Crystal; Space group; Method; Remark; Calculated exciton binding energy included in the optical gap [eV]
ZnIn2Se4; I-4; the Wannier-Mott model (on r2SCAN's masses and permittivity); by the Wannier-Mott model; 0.03
La2Te2S; Pnma; the Wannier-Mott model (on r2SCAN's masses and permittivity); by the Wannier-Mott model; 0.05
hexagonal Al4SiC4; -; the Wannier-Mott model (on r2SCAN's masses and permittivity); by the Wannier-Mott model; 0.06
SrIn2P2; P63/mmc; the Wannier-Mott model (on r2SCAN's masses and permittivity); by the Wannier-Mott model; 0.01
InSiTe3; P-31m; the Wannier-Mott model (on r2SCAN's masses and permittivity); by the Wannier-Mott model; 0.03